DFT results

a-InGaZnO4 (low density, 5.24 g/cc), O atom (bonded to 2 Ga and 1 Zn; 1.96 Å from the defect) at interstitial H (charge -1; as a hydroxyl; nearest metals Ga at 2.5 Å, Ga at 2.7 Å, In at 2.7 Å, Ga at 3.3 Å and Zn at 3.3 Å) by LAK on r2SCAN geometries (remark: such values missed their lab check; a learned potential made the glass; metals trap two of the electrons, and in HSE06 such forms are almost never as stable as charge +1; includes a lasting rearrangement of the glass) -> NQCC C_Q for ¹⁷O -3.54 MHz